Computed values

Calculations on wurtzite Zn0.67Mg0.33O doped with Ti (2.08% of cation sites), charge-compensated by cation vacancies (2.08% of cation sites) (stress-free, one quasi-random Zn30Mg16TiO48 cell) with r2SCAN+rVV10 yield an effective coordination number (ECN) of O of 3.9 and an average bond length l_av of O of 1.962 angstrom. Calculations on Co diffusing interstitially in titanium aluminum carbide Ti2AlC (space group P6_3/mmc) with optB86b-vdW on r2SCAN geometries (remark: not checked against measurements) yield an E_m in the (001) plane of 0.54 eV, an upper bound on the barrier to 3D long-range migration, E_m of 4.99 eV and a highest saddle-point energy along the Co diffusion path relative to bulk Co of 1.14 eV. Calculations on Sn-doped 4H-SiC (P6₃mc, 1.0×10²¹ cm⁻³, 2.08% of C sites substituted) (periodic array of neutral dopants, site beside 4 Si (hexagonal), at the undoped r2SCAN lattice, site symmetry 3m) with r²SCAN (remark: not checked against measurements; another form is close in energy, and other methods may prefer it) yield a (c − c₀)/c₀ expected on cell optimisation of 0.824 %, an eigenstrain perpendicular to the c axis of 0.793 %, a relative change in lattice parameter per unit dopant concentration of 7.97 Å^3 and a calculated E_g(strained) − E_g(unstrained) for the dopant-induced lattice strain alone of 0.000 eV. With r2SCAN+rVV10, we obtain for the band of the rock of CH3 bonded to N (mixed with the antisymmetric deformation of CH3 bonded to N; the highest in wavenumber of 4 such; one mode per cell) at the reacting site after the step N-H* + SiMe2(NMe2)2 → N-SiMe2(NMe2)* + HNMe2 on β-Si3N4(0001) with 6.0 NH2 and 6.0 NH per nm² (1.5 nm² cell) (remark: such values missed their lab check in r2SCAN+rVV10; the product may have lower forms) a harmonic vibrational frequency of 1293 cm⁻¹ and a harmonic wavenumber with deuterium substituted for hydrogen of 1210 cm⁻¹. With HSE06 on r2SCAN geometries, we obtain for a Ga atom (bonded to 4 O; 3.75 Å from the defect) at an O vacancy holding one H (charge -1; as H on metal; the missing O was bonded to 3 Ga; nearest metals Ga at 1.3 Å, Ga at 2.0 Å, Ga at 2.4 Å, Ga at 3.0 Å and Ga at 3.5 Å) in amorphous gallium zinc oxide with an atomic Ga:Zn ratio of 5:1 (remark: such values missed their lab check; a learned potential made the glass; metals trap two of the electrons, and in HSE06 such forms are almost never as stable as charge +1) a ⁷¹Ga quadrupole coupling constant (C_Q) of -8.6 MHz. Calculations on the etch step *AgCl + *Cl → AgCl2(g) (the Ag is an adatom, and takes Cl from the terrace) on Ag(111) with 3.5 Cl per nm² on its terrace (1.15 nm² cell) with r2SCAN+rVV10 (remark: the open-shell product is less sure) yield a ZPE(separated products) − ZPE(reactants) of -0.01 eV. Calculations on the gas-phase reaction TiEt → Ti + Et with a collision-limit estimate on PBE0-D3(BJ) (remark: not checked against measurements; a ground state's spin is unsure) yield a log₁₀ of the upper-bound high-pressure-limit rate coefficient in s⁻¹ at 200 °C of -7.4, a log₁₀ of the upper-bound high-pressure-limit rate coefficient in s⁻¹ at 300 °C of -3.2 and a log₁₀ of the upper-bound high-pressure-limit rate coefficient in s⁻¹ at 400 °C of -0.3. With optB88-vdW//rev-vdW-DF2, we obtain for the step TaCl5* + H* → TaCl4* + HCl* on TaSi2(10-12) with Si termination (remark: this method puts whole depositions too far uphill) a Δ_rE for separately adsorbed species of 1.04 eV. Calculations on a C atom (bonded to 2 H and 2 C; 3.7 Å above the adsorbate-free surface's top heavy atom; one of 3 alike) of intact adsorbed HexSH on pristine Ru(0001) (coverage 0.99 per nm²) with r2SCAN on r2SCAN+rVV10 geometries (remark: at best metastable, as a reacted form is lower) yield a net Bader charge of the carbon atom in the ground state of 0.03 e, a Bader charge on core-ionised C, counting the hole's positive charge of -1.06 e, a change in adsorbate Bader electron population from the ground state to the core-hole state (overestimates electron transfer) of 0.39 and a peak-to-peak variation of the initial-state carbon 1s shift among like atoms of 0.28 eV. With PBE0-D3(BJ), we obtain for the gas-phase reaction Hf(OMe)4 → Hf(OMe)3 + OMe (remark: not checked against measurements) a bond dissociation enthalpy (BDE) at 298 K of 461.8 kJ mol⁻¹ and a ΔrS(298 K, 1 bar) of 206 J/(mol K). With RPBE-D3//r2SCAN+rVV10, we obtain for adsorption structure of Si2H6 on dehydrated a-SiO2 bearing 1.4 free OH nm⁻² and strained, surface-exposed silicon atoms (coverage 0.69 per nm², intact) (remark: the same calculation in r2SCAN+rVV10 missed its lab check; one small patch, and a learned potential made the glass; the surface is metastable, as it has a lower form; at best metastable, as a reacted form is lower in r2SCAN+rVV10) an adsorption energy (negative if bound) of -0.47 eV. With optB86b-vdW, we obtain for a 5-layer stack of MoS2 in AbA BcB CbC BcB CaC stacking (sites lettered from the bottom, anions in capitals) (remark: not checked against measurements) a valence-band maximum (VBM) vs. vacuum above the slab of -5.574 eV and an E_CBM − E_vac (top side) of -4.599 eV. With optB88-vdW//rev-vdW-DF2, we obtain for the reaction 2 NiAl(s) + Al(C2H5)3(g) → Ni2Al3(s) + 9/4 C(s) + 15/4 CH4(g) (remark: this method missed its lab check, putting depositions too far uphill) an electronic reaction energy ΔE_r of -2.64 eV, a thermodynamic driving force as ΔG of reaction at 200 °C, each gas at 1 bar of -4.08 eV, a thermodynamic driving force as ΔG of reaction at 300 °C, each gas at 1 bar of -4.34 eV and a thermodynamic driving force as ΔG of reaction at 400 °C, each gas at 1 bar of -4.60 eV. Calculations on dissociative electron attachment to gas-phase GeF(OH)2 yielding Ge(OH)2⁻ + F with PBE0-D3(BJ)//ωB97X-D3(BJ) (remark: not checked against measurements) yield a 0 K thermochemical threshold energy of 2.97 eV. With RPBE//rev-vdW-DF2, we obtain for BF3 adsorbed on Mo(321) (remark: the same calculation in rev-vdW-DF2 missed its lab check) an adsorption energy E_ads (negative = bound) of -0.16 eV and a formation energy E_f with respect to gaseous HF, BH3 and H2 of -3.95 eV. With rev-vdW-DF2, we obtain for the reaction NH3* + O* → NH2* + OH* on Cu(111) (remark: this method missed its lab check; a lower minimum lies just before the saddle) a barrier height from the separately adsorbed reactants of 0.52 eV. With r²SCAN, we obtain for the noncentrosymmetric orthorhombic Pca2₁ polymorph of HfO2 ((001) film at 0% biaxial strain, uniform polarization reversal with oxygen crossing the cation planes, through Pbcm) (remark: the same calculation in r2SCAN+rVV10 missed its lab check; real films switch at far lower fields) an intrinsic coercive field from the maximum slope of the switching path, forward of 18.5 MV/cm and an E_c (intrinsic, max. path slope, backward) of 18.6 MV/cm. With HSE06, we obtain for a Si dangling bond (backed by three Si, a centre of the Pb family) near the interface of SiO2 on (110) silicon (0.8 Å into the Si from interface 2) (remark: one site in one model; shallow levels aren't counted) a ground-state charge state in the p-type limit (E_F at the Si VBM) of 1 e and a stable charge state at the Si CBM of 0.00 e. Calculations on the gas-phase dissociative ionization e⁻ + SnMe(NH2) → Sn(NH2)⁺ + CH3 + 2 e⁻ with B2GP-PLYP-D3(BJ)//ωB97X-D3(BJ) (remark: not checked against measurements) yield a 0 K thermochemical threshold energy of 8.98 eV. With RPBE ΔSCF on r2SCAN+rVV10 geometries, we obtain for a surface Ti atom (bonded to 8 Si, and to Xe of the adsorbate; 0.1 Å below the adsorbate-free surface's top heavy atom) beside reacted XeF2 (split into Xe (on Ti) and 2 × F (on Ti)) on clean C54 TiSi2(001) surface (coverage 0.64 per nm²) (remark: its lab check passed, but had no case like this; the thin slab distorts; the surface is metastable, as it has a lower form; other products may be lower) a Ti 2p3/2 binding energy shift relative to the substrate peak of 0.32 eV. Calculations on an O atom (bonded to 2 In and 1 Ga; 3.09 Å from the defect) at an O vacancy (charge 0; the missing O was bonded to 3 In; nearest metals In at 1.7 Å, In at 1.9 Å, In at 2.0 Å, Zn at 3.1 Å and Zn at 3.4 Å) in low-density amorphous InGaZnO4 (4.75 g/cm³) with r²SCAN (remark: not checked against measurements; a learned potential made the glass; with the core hole its sign may differ) yield an initial-state chemical shift of the O 1s binding energy from its mean in the defect-free film of -0.53 eV and an initial-state O 1s core-level binding energy shift relative to the same atom in the defect-free structure of 0.12 eV. With HSE06-D3(BJ)//r2SCAN+rVV10, we obtain for the reaction O-H* + MoO2Br2 → O-MoOBr2(OH)* on Cu2O(100) with 5.6 bridging OH per nm² (a model of copper's native oxide) (1.43 nm² cell) (remark: r2SCAN+rVV10 missed its lab check on barriers) a ΔE_TS (vs. separated reactants) of -0.05 eV. Calculations on CHC/IrSi(011), Si-terminated (axes b < a < c) (1.57 nm² cell) with r2SCAN+rVV10//rev-vdW-DF2 (remark: not checked against measurements; lies above a mixture of thinner and denser layers in rev-vdW-DF2) yield a ΔE_f per adsorbate at 8.9 nm^-2 vs. CH4(g) and H2(g), mean of 4.07 eV. Calculations on Si3Ge (space group P-4m2) in which Bi replaces 6.25% of the Ge atoms (7.5×10²⁰ cm⁻³) (ordered alloy, periodic array of neutral dopants, at the undoped r2SCAN lattice, no spin-orbit coupling) with LAK on r2SCAN geometries (remark: not checked against measurements; the sampled k-points may miss some valleys) yield a Fermi level position above the CBM (pristine host, same electron density, compensating jellium) of 0.359 eV. With RPBE, we obtain for Hf vacancy in Hf2Si (space group I4/mcm) (remark: the same calculation in r2SCAN missed its lab check on diffusion in compounds) an in-plane migration energy E_m (⊥ c) of 1.72 eV, a Q⊥c (formation plus migration), stoichiometric crystal at 300 °C of 5.35 eV, a migration barrier along c of 1.72 eV and an activation energy for diffusion along c (formation + migration), stoichiometric crystal at 300 °C of 5.35 eV. With ωB97M-V/SMD//B3LYP-D4, we obtain for the second intermediate in the aqueous cleavage of the Si-N bond of Si(NH2)3-NHCH3 (a cluster model of SiCN) by water (helped by H3PO4) (3 further explicit waters, etchant at 1 mol/L, associative path; at this point: adduct) a bond order (Wiberg) of the Si–N linkage to the departing fragment of 0.43, an IAO charge on the central Si atom of 1.74 e, a leaving-nitrogen IAO charge of -0.61 e and a Wiberg bond index of the newly formed Si–O bond of 0.72. Calculations on the gas-phase ion-pair formation e⁻ + MoCl4(PMe3)2 → MoCl3(PMe3)2⁺ + Cl⁻ + e⁻ with B2GP-PLYP-D3(BJ)//ωB97X-D3(BJ) (remark: not checked against measurements) yield a 0 K thermochemical threshold energy of 5.65 eV. With GGA-PBEsol, we obtain for the Fe interstitial in cubic diamond (C) (charge +1, 1 unpaired electron) (remark: from a small supercell, whose images affect the defect strongly) a minimum principal value of the onsite force-constant tensor Φ_ii of the iron atom of 43.8 eV/Å², an intermediate principal value of the onsite force-constant tensor Φ_ii of the iron atom of 50.1 eV/Å² and an on-site spring constant k_max of iron in the direction of greatest stiffness of 70.3 eV/Å². Calculations on the reaction AlH2(N(CH3)2)* → AlH2* + N(CH3)2* on Al-terminated Al3Ta(110) with r2SCAN+rVV10//rev-vdW-DF2 (remark: this method puts whole depositions too far uphill) yield a Δ_rE for separately adsorbed species of 0.64 eV. Calculations on gaseous GaH(NH2) (name: amidohydridogallium) with B2GP-PLYP-D3(BJ)//ωB97X-D3(BJ) (remark: not checked against measurements) yield an ionization energy without geometry relaxation of 7.98 eV, an IP_ad of 6.75 eV, an EA_v of 0.69 eV, an adiabatic EA of 1.13 eV and a vertical detachment energy of the anion of 1.47 eV. Calculations on tricarbonyl(trimethylenemethane)ruthenium adsorbed on a full inhibitor layer of (dimethylamino)trimethylsilane (bound by SiMe3(NMe2) + H* → SiC3H9* + C2H7N; 2.5 per nm²), less one molecule per cell, on NH2/OH/NH-terminated amorphous Si2N2O (1.7, 3.4 and 3.4 groups/nm², respectively) (1.18 nm² cell) with ωB97M-V//r2SCAN+rVV10 (remark: not checked against measurements; one patch of a glass that a learned potential made; the slab has a lower form) yield an adsorption energy for molecular (undissociated) adsorption, negative if favorable of -0.69 eV. Calculations on one Zr atom on free-standing monolayer 1H-MoS2 with three empty S columns about one ring (at the transition state for passing through) with r2SCAN+rVV10 yield a distortion energy of the sheet of 2.24 eV.